Computed values

* BaZn2Al2Ga3 [Cm]: r²SCAN+SOC DOS near EF (about ±0.4 eV) 0.255 states/eV per atom
* pentavanadium octasulfide (V5S8) [C2/m], point defect Te_S (site 2 of 3), 1 in every 16 substituted: DFT (PBEsol) (remark: doubtful: the moment doesn't fit the electron count, so bands are partly filled on this k-mesh) DOS near EF (about ±0.4 eV) 0.617 states/eV per atom, near-EF spin polarization 13.83 %, total magnetization of the cell 2.764 μB, largest atomic spin magnetic moment 1.284 μB
* RuPtAgAl6 [P4mm]: DFT (r2SCAN) DOS near EF (about ±0.4 eV) 0.401 states/eV per atom
* HfZr3N [Pm-3m]: DFT (LDA) DOS near EF (about ±0.4 eV) 0.862 states/eV per atom
* Ag12InAu3 [Fmm2]: SG4 DOS near EF (about ±0.4 eV) 0.273 states/eV per atom
* Y5Ag2In [I4/mcm], neutral point defect O_i, supercell of 32 atoms: BEEF-vdW DOS near EF (about ±0.4 eV) 1.200 states/eV per atom
* ZrNbRu2 [P4/mmm], neutral point defect Nb_Ru, supercell of 32 atoms: r²SCAN+SOC DOS near EF (about ±0.4 eV) 0.728 states/eV per atom
* rubidium hexachlorotechnetate(IV) (Rb2TcCl6) [Fm-3m], point defect Se_Cl, 1 in every 24 substituted: DFT (PBEsol) DOS near EF (about ±0.4 eV) 0.745 states/eV per atom
* Co2AuTe4 [I41/amd], neutral point defect O_i, supercell of 28 atoms: hybrid DFT (HSE06) DOS near EF (about ±0.4 eV) 0.251 states/eV per atom
* YPt2Al3 [P-3m1], point defect Zn_Al, 1 in every 27 substituted: optB86b-vdW DOS near EF (about ±0.4 eV) 0.393 states/eV per atom
* antiperovskite Fe3ZnC, point defect Ga_Zn, 1 in every 8 substituted: r²SCAN+rVV10 DOS near EF (about ±0.4 eV) 0.791 states/eV per atom, near-EF spin polarization -57.22 %, total magnetization of the cell 55.38 μB, largest atomic spin magnetic moment 2.397 μB
* Zr2PdNiCu2Ga2 [P-4m2], neutral Cu vacancy (14-fold site), 32-atom cell: r²SCAN+rVV10 DOS near EF (about ±0.4 eV) 0.432 states/eV per atom